Simulation summary

With ωB97M-V//ωB97X-D3(BJ), we obtain for the entrance-channel complex of the gas-phase Ru(CH$_2$CHCH$_2$)$_2$ + HCl → RuH(CH$_2$CHCH$_2$)$_2$Cl oxidative addition (spin-zero state) (remark: not checked against measurements) an enthalpy at 298 K relative to the separated reactants of -40.2 kJ/mol.
With rev-vdW-DF2, we obtain for surface-bound Pt(c-CCHCHCHCH) on Pt (111) (remark: an adsorbate's ring lies on the surface, and has nearly left its metal) a shortest bond from adsorbate Pt to surface Pt of 2.58 Å, a shortest bond from adsorbate C to surface Pt of 2.13 Å, a Pt-C bond length within the adsorbate of 1.93 Å and a longest C-C bond length within the adsorbate of 1.51 Å.
With r2SCAN, we obtain for H interstitial in the interfacial region of HfO$_2$ on Ga-terminated (001) GaAs (0.1 Å into the amorphous HfO2 from interface 2, the lower cation-terminated (001) face of GaAs against HfO2, bonded to 1 O at charge +1, bonded to 1 Ga + 1 Hf at charge -1) (remark: one site in one model; one charge is only metastable; the H stays a proton, with its electrons on the stack's own atoms; the same calculation in HSE06 missed its lab check) a transition level above valence band of GaAs (+1/0) of 1.20 eV.
Calculations on an In atom (bonded to 6 O; 2.49 Å from the defect) at interstitial H (charge +1; as a hydroxyl; nearest metals In at 2.5 Å, In at 2.6 Å, Zn at 2.6 Å, In at 2.7 Å and Zn at 2.7 Å) in amorphous In-Ga-Zn-O (In:Ga:Zn = 5:1:3) with HSE06 on r²SCAN geometries (remark: such values missed their lab check, which had only other elements; a learned potential made the glass) yield a quadrupole coupling C_Q of ¹¹⁵In of 214 MHz.
With RPBE//rev-vdW-DF2, we obtain for the reaction Mo(CH2CHCH2)Cp(CO)2* → Mo(CH2CHCH2)Cp(CO)* + CO* on Mo(111) an activation barrier from the adsorbed reactant of 0.66 eV and an energy of the transition state relative to the gas-phase reactant of -1.39 eV.
Calculations on the etch step *AlF + *O + HF(g) + H2O(g) → *AlF-F + *O-H + H2O(g), where F is shared with Al (HF splitting its H-F bond over AlF and O, with H2O as the proton's relay) on fluorinated α-Al2O3(1-102), with 8.2 terminal F and 8.2 bridging F per nm² (at a site with one Al that starts bonded to O at 1.83, O at 1.85, O at 1.88, O at 1.94, O at 2.00 and F at 1.93 Å, 1.22 nm² cell) with r²SCAN+rVV10 (remark: not checked against measurements; a barrierless path may exist; a better way to the gas may need less; a higher saddle may lie on the way; no saddle was found; other bonds change too; the surface is metastable, as it has a lower form) yield an activation barrier (from the start of the path) of 3.56 eV.
Calculations on Y-site Sc in monoclinic YAl$_3$N$_4$ (#8) (atomically ordered alloy, each species in equilibrium with its pure elemental phase) with HSE06 (remark: a hybrid suits this metal reservoir poorly; not checked against measurements) yield a formation energy with Fermi level in mid gap of -1.40 eV, a most stable charge with Fermi level in mid gap of 0.00 e and a formation energy with Fermi level at valence band top (charge 0) of -1.40 eV.
Calculations on the second transition state in the aqueous cleavage of the In-O bond of In(OH)2(H2O)-OZn(OH)(H2O)2 (a cluster model of an oxide of In, Ga, Zn or Sn, such as IGZO or ITO) by H3PO4 (3 further explicit waters, etchant at 1 mol/L, a path on which the metal first binds the new group; at this point: In-O breaks and H transfer) with ωB97M-V/SMD//B3LYP-D4 yield a In-O Wiberg bond order (bond to the leaving group) of 0.23, an intrinsic atomic orbital charge on the central In of 1.54 e and an intrinsic atomic orbital charge on the leaving O of -0.86 e.